Computed values

InGaZnO4 (amorphous, low density, 4.75 g/cm³), H atom (neighbours Ga at 1.60 Å (which has 3 O), Zn at 1.77 Å (3 O); nearest O at 2.76 and 2.77 Å) at an O vacancy holding one H (charge -1; as H on metal; the missing O was bonded to 1 Ga and 3 Zn; nearest metals Ga at 1.7 Å, Zn at 1.8 Å, Zn at 2.1 Å, Ga at 3.7 Å and In at 3.7 Å) | r²SCAN (remark: such values missed their lab check, which had only other elements; a learned potential made the glass; it may ionize in a larger cell; metals trap two of the electrons, and in HSE06 such forms are almost never as stable as charge +1) | quadrupolar coupling C_Q(²H) 0.075 MHz | ηQ 0.30